First-principles data

Li3Cs2Br5 (No. 12), (010) slab, 8.7 Å film by HISS+SOC => electron affinity 1.45 eV
NiSn2F6 (No. 147), (10-10) slab, 10.1 Å film by r²SCAN => electron affinity 3.81 eV